* gas-phase dissociative electron attachment e⁻ + LaCl2(OMe) → LaCl(OMe) + Cl⁻: r2SCAN-D4//ωB97X-D3(BJ) (remark: not checked against measurements) thermochemical threshold Eth(0 K) 1.70 eV
* gas-phase dissociative electron attachment e⁻ + SnMe3(OH) → SnMe2(OH) + CH3⁻: ωB97M-V//ωB97X-D3(BJ) (remark: not checked against measurements) thermochemical threshold Eth(0 K) 2.88 eV
* electron-impact fragmentation of TeOF4 gas into the cation TeOF3⁺ and the atomic anion F⁻: CCSD(T)//ωB97X-D3(BJ) (remark: not checked against measurements; a ground state's spin is unsure) thermochemical threshold Eth(0 K) 11.08 eV
* the gas-phase ion-pair formation e⁻ + NiF(dmap) → NiF⁻ + dmap⁺ (rearranged) + e⁻, dmap: 1-dimethylamino-2-propoxo: B2GP-PLYP-D3(BJ)//ωB97X-D3(BJ) (remark: not checked against measurements; a ground state's spin is unsure) thermochemical threshold Eth(0 K) 8.07 eV
* electron-impact fragmentation of CrO3 gas into the cation CrO2⁺ and the atomic anion O⁻: CCSD(T)//ωB97X-D3(BJ) (remark: not checked against measurements; some of this molecule's thresholds have a large triples correction) thermochemical threshold Eth(0 K) 12.87 eV
* gas-phase dissociative ionization e⁻ + Ni(CO)(CNMe) → Ni(CNMe)⁺ + CO + 2 e⁻, CNMe: methyl isocyanide: B2GP-PLYP-D3(BJ)//ωB97X-D3(BJ) (remark: not checked against measurements) thermochemical threshold Eth(0 K) 9.56 eV
* dissociative ionization of gaseous Ir(CO)(NH3) to Ir(CO)⁺ + NH3 + 2e⁻ by electron impact: B2GP-PLYP-D3(BJ)//ωB97X-D3(BJ) (remark: not checked against measurements) thermochemical threshold Eth(0 K) 10.59 eV
* gas-phase dissociative electron attachment e⁻ + AlMe(nPr) → AlMe + nPr⁻: ωB97M-V//ωB97X-D3(BJ) (remark: not checked against measurements) thermochemical threshold Eth(0 K) 1.61 eV